First-principles data

## NaInSn2 (P212121)
Boltzmann equation in r2SCAN results
fraction of the phonon thermal conductivity carried by interband tunneling at 300 K (r2SCAN BTE): 15.58 %
r2SCAN anisotropy ratio (max/min) of the lattice thermal conductivity κ_L at 300 K: 1.42
lattice thermal conductivity along the least conductive direction at 300 K (r2SCAN): 0.74 W/(m K)
mean phonon Γ/ω (r2SCAN, 300 K): 4.2 %
average κ_L at 300 K (BTE, r2SCAN): 0.85 W/(m K)